Mg<sub>3</sub>Y<sub>3</sub>Au<sub>2</sub>Ag [P-62m, hexagonal] was studied in rMS-RPBEl, where its average DOS within approximately ±0.4 eV of the Fermi level equals 0.771 states/eV per atom.
The (1 0 0) surface of NaNiO<sub>2</sub> [Pmmn, orthorhombic] (film thickness 11.2 Å) was studied in HSE06, where its ionization potential equals 4.54 eV.
Within r²SCAN+D3(BJ), BiIn<sub>2</sub>SbTe<sub>6</sub> [Pm, monoclinic] is found to have a formation enthalpy of -0.29 eV per atom.
Within HSE06, a neutral Ni vacancy in TaNi2Al3 [P4/mmm] (24-atom cell, from the pure elements) (remark: doubtful: it includes the strain energy of another functional's geometry) is found to have a formation enthalpy of 1.23 eV.
A thin (101)-oriented layer of Au<sub>2</sub>In (~9 Å thick) was studied in HSE06, where its calculated E<sub>gap</sub> equals 0.00 eV.
Within PBEsol, As substituting for Mo in A15 Mo3Ge [Pm-3n] (1 in 24) is found to have an average DOS within approximately ±0.4 eV of the Fermi level of 0.512 states/eV per atom.
A thin (0001)-oriented layer of Ru<sub>2</sub>Co<sub>5</sub> (roughly 14 Å in thickness, a {111} face of the cubic parent, outermost ruthenium substituted with iridium) was studied in LDA, where its average DOS within approximately ±0.2 eV of the Fermi level equals 1.397 states/eV per atom, its spin polarisation near the Fermi level equals -33.79 % and its max. atomic spin moment m<sub>s</sub> equals 1.686 μ_B.
Within r²SCAN+rVV10, the (1 0 0) surface of NiAuSn<sub>2</sub> [Pmmn, orthorhombic] (film thickness 7.7 Å) is found to have a surface energy per unit area of 0.95 J/m2.
N substituting for C in Sn2Ge3C [P3m1] (1 in 4) was studied in PBEsol, where its average DOS within approximately ±0.4 eV of the Fermi level equals 0.189 states/eV per atom.
Si-site P (site 2 of 3) in a sheet of Ge<sub>2</sub>Si<sub>3</sub>C<sub>5</sub> (on 1 of 12 sublattice sites) was studied in PBEsol (remark: doubtful), where its vacuum work function equals 4.30 eV.
Within PBEsol, ThPo<sub>2</sub>Br<sub>2</sub> [C2/m, monoclinic] is found to have a shortest interatomic distance of 2.895 Å.
Within HSE06, IrPd<sub>2</sub>AgO<sub>6</sub> [R3, rhombohedral] is found to have a formation enthalpy of -0.21 eV per atom.